{"formula": "clean α-Al2O3(1-102) slab", "case": "surface Al atom (bonded to 5 O, and to Cl of the adsorbate; level with the adsorbate-free surface's top heavy atom) beside reacted SiMe3Cl (split into C3H9Si (on O) and Cl (on Al)), surface concentration Γ = 0.82 nm⁻²", "xc": "r²SCAN+rVV10", "remark": "other products may be lower", "smallest bonded Al–O distance [Å]": 1.81, "largest bond length d(Al–O) [Å]": 2.23, "r(Al_surf–Cl_ads) [Å]": 2.20}